First-principles data

Calculations on Zr2NbCo4Ge4 (Imm2, #44) with SG4 (remark: doubtful: it includes the strain energy of another functional's geometry) yield an alloy formation enthalpy from the Immm parent compounds Nb3Co4Ge4 and Zr3Co4Ge4 of -10.91 meV atom⁻¹.